Q: What does DFT-HSE06 give for hexagonal Ag<sub>5</sub>Sn in P-62m (ε<sub>biax</sub> = +2% in the (0001) plane)?
A: The volume is 19.0 Å³/atom.